First-principles data

Task: estimate the LAK on r²SCAN geometries result for an O atom (bonded to 2 In and 2 Zn at 1.96 to 2.22 Å) in amorphous 2:1:1 indium-gallium-zinc oxide (sample 1, generated by quenching, no defect introduced) (remark: such values missed their lab check; a learned potential made the glass).
Answer: ¹⁷O quadrupolar coupling constant C_Q -2.88 MHz

Task: estimate the r²SCAN on PBEsol geometries result for vacancies created by randomly removing Si atoms in Si2W (space group I4/mmm) (concentration 18% on the silicon sublattice, 12.2 per 100 sites overall) (remark: a cell changed shape, which a film might not allow).
Answer: approximate percentage of the projected density of states at EF on W atoms 88 % and approximate percentage of the projected density of states at EF on Si atoms 12 %

Task: estimate the HSE06 result for a vacancy of Hf next to a vacancy of O in HfO2 (space group Pca21) (charge -3, spin 1/2, on the O site with 3 Hf at a mean 2.10 Å, about C1 symmetry, nucleus: O with 2 Hf at 1.93 to 1.99 Å, 3.16 Å from the atom with the most spin) (remark: the electron may be partly the host's own).
Answer: isotropic part of the ¹⁷O hyperfine tensor -10.3 MHz, ¹⁷O dipolar hyperfine coupling T (A∥ = a_iso + 2T) -1.46 MHz, ¹⁷O quadrupolar coupling constant CQ -0.95 MHz, quadrupolar asymmetry parameter ηQ 0.68, integrated spin magnetization in the atom's Voronoi volume 0.037 electrons and net s-electron spin within the atom's projector augmented-wave sphere 0.001 electrons

Q: What does rev-vdW-DF2 give for Ti(cyclo[CCHCHCHCH])Cl3 adsorbed on Al-terminated Al3Ti(110)?
A: The shortest Ti–Al bond length between adsorbate and surface is 2.80 Å, the shortest adsorbate-surface Ti-Ti bond length is 2.83 Å, the shortest C–Al bond length between adsorbate and surface is 2.10 Å, the shortest Cl–Al bond length between adsorbate and surface is 2.33 Å, the intramolecular Ti–C bond length of the adsorbed species is 2.19 Å and the length of the longest C-C bond within the adsorbed species is 1.48 Å.

Q: What does r²SCAN+rVV10 give for the band of the Ge-H stretch of GeH bonded to three Si (one mode per cell) at the reacting site before the step Cl* + H* → HCl(g) (at the two atoms of one dimer (Si-Cl and Ge-H)) on slab of Si(001) with an otherwise unterminated 2×1 surface (supercell cross-section 2.4 nm²) (remark: not checked against measurements; this method's intensities are noisy on Si and Ge, and weak ones by twofold or more)?
A: The out-of-plane IR intensity per cell is 18 km/mol.

Q: What does rev-vdW-DF2 give for NiCp2 adsorbed on Ru(0001), with a full layer of H in fcc hollows (intact molecule, surface coverage 0.99 nm^-2) (remark: not checked against measurements)?
A: The adsorption energy, negative when adsorption is favourable is -0.71 eV.

Q: What does r²SCAN+rVV10 give for single Cr atom on freestanding monolayer 1H-WSe2 with a V_W defect (adsorbed from above, 80-atom sheet supercell)?
A: The highest occupied level relative to vacuum on the atom side is -5.31 eV and the lowest unoccupied molecular orbital (LUMO) energy with respect to the vacuum on the atom's side of the sheet is -4.24 eV.

Task: estimate the HSE06-D3(BJ)//r²SCAN+rVV10 with a CCSD(T) cluster correction result for the etch step (*N)2(*NH)SiF + HF(g) + NH3(g) → (*N)(*NH)SiF2 + *NH + NH3(g) (HF breaking the Si-N back bond (to *N), with NH3 as the proton's relay) on β-Si3N4(0001) with 6.0 × 10¹⁴ OH/cm² and 6.0 × 10¹⁴ NH/cm² (supercell cross-section 1.50 nm²) (remark: r2SCAN+rVV10 missed its lab check on barriers; the surface is metastable, as it has a lower form).
Answer: activation energy from the adsorbed state 1.14 eV, E(TS) − E(separated reactants) 0.00 eV and transition-state energy relative to the adsorbed products 0.31 eV

Task: estimate the r²SCAN+rVV10 result for a surface O atom (bonded to Si, and to Si of the adsorbate; 0.4 Å below the adsorbate-free surface's top heavy atom) beside the adsorbed product of the step O-SiHCl2* + H2O → O-SiHCl(OH)* + HCl (earlier: SiHCl3 binds at O-H and loses Cl as HCl) on a-SiO2 (4.1 OH/nm²) (areal coverage of 0.69 per square nanometer) (remark: one small patch, and a learned potential made the glass; the surface is metastable, as it has a lower form; the product may have lower forms).
Answer: d(O–Si) 1.61 Å and length of the O-Si bond to the adsorbed species 1.62 Å

Q: What does scalar-relativistic CCSD(T) give for a single gas-phase pair of neutral Ne and Mn atoms (head-on impact, CM-frame energies, lowest electronic state obtained) (remark: not checked against measurements)?
A: The minimum interatomic separation R_min in a collision at 1000 eV is 0.4031 Å and the minimum interatomic separation R_min in a collision at 3000 eV is 0.2541 Å.

Q: What does PBEsol ΔSCF on r²SCAN+rVV10 geometries give for a Zr atom (in C6H17N2OZr; bonded to 2 N and O, and to 2 O of the surface) of the adsorbed product of the step O-Zr(NEtMe)3* + H2O → O-Zr(NEtMe)2(OH)* + HNEtMe (earlier: Zr(NEtMe)4 binds at O-H and loses NEtMe as HNEtMe) on a-InGaZnO4 (6.9 OH/nm²) (areal coverage of 0.86 per square nanometer) (remark: its lab check passed, but had no case like this; one small patch, and a learned potential made the glass; the surface is metastable, as it has a lower form; its calibration, in a metal, may not carry over; the product may have lower forms; less sure for a transition metal in a compound)?
A: The Zr 3d5/2 core-electron binding energy (CEBE) from the adsorbate-free substrate's vacuum level on a scale anchored to one measured line is 185.43 eV.

Task: estimate the LC-ωPBE result for the Si dangling bond with one Ge, one O and one Si neighbour near the interface of HfO2/SiO2 on (001)-oriented Si0.75Ge0.25 strained to Si (0.6 Å into the Si0.75Ge0.25 from interface 1, the upper (001) face of Si0.75Ge0.25 against SiO2, total charge 0, reaction: Si• + H2S → Si-SH + H) (remark: one path at one site in one model; the released atom ends up bonded, not free; an end point may not be fully relaxed; not checked against measurements).
Answer: EIS − E(DB⁰) − E(H2S, gas) 0.95 eV

Task: estimate the r²SCAN+rVV10 result for hydroxylated wurtzite ZnO(0001) with 5.6 bridging OH per nm², after adsorbing 5.5 HCl per nm² (1.08 nm^2 surface supercell) (remark: a rebuilt layer, which a real surface needn't reach; from a provisional projection; the polar slab has an unscreened field).
Answer: mean H-O ICOHP for added H bonded to 1 O -8.91 eV and ⟨ICOBI⟩(H–O), added H, CN_O = 1 0.72

Q: What does RPBE on r²SCAN+rVV10 geometries give for one Na atom adsorbed on free-standing monolayer h-BN with a six-atom (one-ring) hole whose 6 rim atoms are each capped by one H (remark: the same calculation in r2SCAN+rVV10 missed its lab check)?
A: The binding energy at the global-minimum site with respect to the free atom, positive if bound is -0.01 eV, the transition-state energy for penetration relative to the free atom is 1.12 eV, the energy of the most strongly bound site measured from the adatom state on the pristine sheet is -0.01 eV and the relative energy of the pass-through transition state (zero: adatom on pristine sheet) is 1.10 eV.

Task: estimate the r²SCAN+rVV10 result for initially bare cubic TaN(100), after adsorbing 2.6 Cl per nm² (0.77 nm² cell) (remark: the starting surface has a lower form).
Answer: WF 4.95 eV and modification-induced work function change, ΔΦ 1.83 eV

Q: What does optB88-vdW//rev-vdW-DF2 give for cyclo[C(CH2)CHCHCHCHCH] adsorbed on Mo(110) precovered with 9.1 O per nm² (cell cross-section 1.75 nm^2) (remark: the same calculation in rev-vdW-DF2 missed its lab check on clean surfaces)?
A: The E_f (vs. CH4(g), H2(g)) is 5.73 eV.

Q: What does PBEsol give for BaZrO3 with the perovskite structure (epitaxial (111) film, 0% in-plane biaxial strain, P-1 symmetry, axes apc ≤ bpc ≤ cpc) (remark: not checked against measurements; its symmetry isn't settled)?
A: The lattice parameter a is 4.174 Å, the lattice parameter b is 4.174 Å, the unit cell parameter c is 4.187 Å, the volume per f.u. is 72.95 Å³, the mean octahedron–anion–octahedron bond angle is 172.1 degrees and the maximum deviation of the cell angles from 90° is 0.1 degrees.

Task: estimate the harmonic transition-state theory on r²SCAN+rVV10//rev-vdW-DF2 result for SiFN(CH3)2* → N(CH3)2* + SiF* on Si-terminated RhSi(011) (MnP-type, b < a < c) (remark: the same calculation in rev-vdW-DF2 missed its lab check on barriers).
Answer: log10 of the forward rate constant in s⁻¹ at 200 °C 6.4, log10 of the forward rate constant in s⁻¹ at 300 °C 7.7 and log10 of the forward rate constant in s⁻¹ at 400 °C 8.6

Task: estimate the PBEsol result for anatase TiO2 with 1 Er for Ti and 1 Ta for Ti in 8 formula units (lowest arrangement found, stress-free, space group P1, the ideal anatase cell's axes a ≤ b) (remark: not checked against measurements; the cell is polar, so this may be a frozen ferroelectric's response; includes local shifts around the defects).
Answer: ionic contribution to the polarization based on formal charges 4.4 μC/cm²

Q: What does HSE06-D3//r²SCAN+rVV10 give for pyridine adsorbed on bare AlN(10-10) (intact molecule, surface coverage 1.08 nm^-2) (remark: not checked against measurements)?
A: The adsorption energy, negative when adsorption is favourable is -2.07 eV.

Q: What does RPBE on rescaled r²SCAN geometries give for Si2V (space group P6222)?
A: The E_form is -0.45 eV/atom.
Experimentally, it has a formation enthalpy of -125.52 kJ/mol (298 K).

Q: What does HSE06 on r²SCAN geometries give for B-doped 3C-SiC (F-43m) with 3.12% of the Si sites substituted (1.5×10²¹ cm⁻³) (neutral dopants in a periodic supercell, undoped r2SCAN lattice parameters, without SOC) (remark: this method missed its lab check)?
A: The computed ΔEg (undoped host, same hole density, jellium background) is -0.004 eV, the hole optical effective mass (undoped host, same hole concentration, jellium background) is 0.679 m_0 and the unscreened plasmon energy of the undoped host at matched hole density in a homogeneous neutralizing background is 1.75 eV.

Task: estimate the a collision-limit estimate on r²SCAN-D4//PBE0-D3(BJ) result for the gas-phase reaction GaCl2(OSiH3) → GaCl2 + OSiH3 (remark: not checked against measurements).
Answer: log₁₀ of the upper-bound high-pressure-limit rate coefficient in s⁻¹ at 200 °C -26.1, log₁₀ of the upper-bound high-pressure-limit rate coefficient in s⁻¹ at 300 °C -18.3 and log₁₀ of the upper-bound high-pressure-limit rate coefficient in s⁻¹ at 400 °C -12.8

Q: What does r²SCAN+rVV10 on rescaled r²SCAN geometries give for interstitial H in Pd2Si (space group P-62m) (another low site, H next to 3 Pd and 1 Si, 1.66 Å from the nearest ideal Pd site) (remark: not checked against measurements)?
A: The ΔE without ZPE vs. the lowest-energy r2SCAN site (H next to 4 Pd) is 0.03 eV.

Task: estimate the PBE0-D3(BJ) result for the gas-phase reaction SnCl3(NHMe) → SnHCl3 + HN=CH2 (remark: not checked against measurements).
Answer: one-step activation enthalpy at 298 K 248.0 kJ/mol and single-step entropy of activation, ΔS‡, at 298 K and 1 bar -15 J/(mol K)

Task: estimate the rev-vdW-DF2 result for monoclinic MoO2 (space group P21/c).
Answer: phonon cutoff frequency ν_max, excluding LO–TO splitting 746 cm^-1, zero-point energy 0.073 eV/atom and molar vibrational entropy at 298 K (per mole of formula units) 46.5 J/(mol K)

Q: What does rev-vdW-DF2 on r²SCAN+rVV10 geometries give for single Cs atom on freestanding 1H-WS2 monolayer with two adjacent S column vacancies (four S atoms missing) (remark: the same calculation in r2SCAN+rVV10 missed its lab check)?
A: The binding energy at the global-minimum site with respect to the free atom, positive if bound is 2.96 eV, the transition-state energy for penetration relative to the free atom is 4.18 eV, the energy of the most strongly bound site measured from the adatom state on the pristine sheet is -1.57 eV and the relative energy of the pass-through transition state (zero: adatom on pristine sheet) is 5.56 eV.

Q: What does optB88-vdW//r²SCAN+rVV10 give for the reaction O-[C10H23Si]* + MoCl5 → O-MoCl4* + [C10H23Si]Cl at a full inhibitor layer of (dimethylamino)dimethyl(octyl)silane (bound by SiMe2(nOct)(NMe2) + H* → SiC10H23* + C2H7N; 2.7 per nm²), less one molecule per cell, on amorphous Al2O3 with 7.2 OH per nm² (1.11 nm² cell) (remark: not checked against measurements; energies may be too low, as the slab itself rearranged; one patch of a glass that a learned potential made; the separated products may be too high; the slab has a lower form)?
A: The overall reaction energy, separated reactants to separated products is -0.06 eV.

Task: estimate the r2SCAN result for a Ga atom (bonded to 4 O; 3.66 Å from the defect) at an O vacancy holding two H (charge +2; as one H on metal and a hydroxyl; the missing O was bonded to 2 In, 1 Ga and 1 Zn; nearest metals In at 1.6 Å, Ga at 2.4 Å, In at 2.5 Å, Zn at 2.8 Å and In at 3.7 Å) in amorphous 4:1:1 indium-gallium-zinc oxide (remark: not checked against measurements; a learned potential made the glass; without the cell's charged background, about 0.2 eV higher per unit of positive charge; with the core hole its sign may differ).
Answer: initial-state chemical shift of the Ga 1s binding energy from its mean in the defect-free film -0.50 eV and initial-state chemical shift of the Ga 1s XPS binding energy from the same atom's defect-free value -0.38 eV

Task: estimate the r²SCAN + Landauer transport result for the (323) twin boundary in θ-CuAl2 (remark: this method missed its lab check on pure metals' clean boundaries; may include another fault beside the boundary).
Answer: specific resistance 1.15 fΩ m², average reflection probability R 52.7 % and Landauer conductance per unit cross-sectional area 0.4591 ×10¹⁵ S/m²

Q: What does ωB97M-V/SMD//B3LYP-D4 with no outer waters give for aqueous [NbO(H2PO4)(OH)2(H2O)2] (distorted octahedral, singlet, ligand bound by 1 phosphoryl O, protonated at phosphoryl O ×2; ligand, in any protonation state: phosphate)?
A: The HOMO eigenvalue is -11.018 eV, the lowest unoccupied MO energy (orbital may be spatially diffuse) is 0.534 eV, the Gibbs energy of solvation in a continuum solvent is -220.0 kJ/mol and the net dipole moment is 17.43 D.

Q: What does r²SCAN with semicore states give for an O atom (bonded to 1 In and 2 Ga at 1.91 to 2.15 Å) in amorphous In-Ga oxide (In:Ga = 1:1) (defect-free, quenched sample 2) (remark: such values missed their lab check; a learned potential made the glass)?
A: The ¹⁷O quadrupolar coupling constant C_Q is 5.86 MHz.